crystal; symmetry; case; lab value; functional; result
Pt5La2Si2; P4/mmm; -; -; DFT (r2SCAN); lowest optical phonon at the zone centre (negative if imaginary) 51.62 cm⁻¹
NbWHfC3; P3m1; -; -; MACE-MPA-0 (machine-learned potential); lowest optical phonon at the zone centre (negative if imaginary) 61.83 cm⁻¹
In4HgP4Se; R3m; -; -; PET-OMat-S (machine-learned potential); lowest optical phonon at the zone centre (negative if imaginary) 22.02 cm⁻¹
H8NC3Cl; P21/c; uniaxial [010] strain of +1.2%; -; DFT (PBEsol); "lowest optical phonon at the zone centre (negative if imaginary) 33.03 cm⁻¹; mean electronic relative permittivity 2.564; long-wavelength refractive index (mean over directions) 1.601"
CuPt-ordered Ga2PAs; -; under 1 GPa; -; GFN1-xTB (tight binding); lowest optical phonon at the zone centre (negative if imaginary) 57.95 cm⁻¹
phenanthrene (C14H10); -; under 3 GPa; -; HSE06+D3(BJ); lowest optical phonon at the zone centre (negative if imaginary) 44.68 cm⁻¹
alpha-UH2O4; -; +1% (100) biaxial strain; unstrained UH2O4 (β, Pbca): refractive index = 1.78 (at 589 nm, greatest principal value); DFT (r2SCAN); "lowest optical phonon at the zone centre (negative if imaginary) 52.38 cm⁻¹; mean electronic relative permittivity 3.767; long-wavelength refractive index (mean over directions) 1.941"
Zr5Zn2Al; I4/mmm; -; -; hybrid DFT (HSE06); lowest optical phonon at the zone centre (negative if imaginary) 106.4 cm⁻¹
ScTiCu; Cmmm; -; -; DFT (PBEsol); lowest optical phonon at the zone centre (negative if imaginary) 72.71 cm⁻¹
CoNi5; P-62m; -; -; MEAM (force field); lowest optical phonon at the zone centre (negative if imaginary) 159.4 cm⁻¹
USrMg2O6; R-3; -; -; DFT (r2SCAN); "lowest optical phonon at the zone centre (negative if imaginary) 101.2 cm⁻¹; mean electronic relative permittivity 3.705; long-wavelength refractive index (mean over directions) 1.925; birefringence (extraordinary less ordinary index) 0.135"
BaSrLiRuO6; F-43m; -; -; MACE-MPA-0 (machine-learned potential); lowest optical phonon at the zone centre (negative if imaginary) -59.79 cm⁻¹